DFT results

compound; space group; case; theory; frequency of the lowest Γ-point optical mode (negative values denote imaginary frequencies) [cm-1]
ZrTaVSi6; P2; -; PET-OMAD-S (machine-learned potential); 122.1
HfCrCN; P3m1, No. 156; -; PET-OMat-S (machine-learned potential); 193.0
Cs₂PdC₂; P3̄m1, No. 164; pressure: 0.5 GPa; PET-OMat-S (machine-learned potential); 26.31
tetragonal perovskite barium titanate; -; +3% (100) biaxial strain, out-of-plane dimension fixed; SevenNet-0 (machine-learned potential); -239.5